Computed values

1. InGaZnO4 with an amorphous structure, O atom (bonded to 1 In, 1 Ga and 2 Zn; to 1 In, 1 Ga and 1 Zn without the defect; 2.52 Å from the defect) at an O vacancy holding one H (charge +1; as H on metal; the missing O was bonded to 3 In and 1 Zn; nearest metals Zn at 2.1 Å, In at 2.1 Å, In at 2.6 Å, In at 2.8 Å and Ga at 3.0 Å): HSE06 on r²SCAN geometries (remark: such values missed their lab check; a learned potential made the glass; the structure isn't a minimum in HSE06) quadrupole coupling C_Q of ¹⁷O 2.94 MHz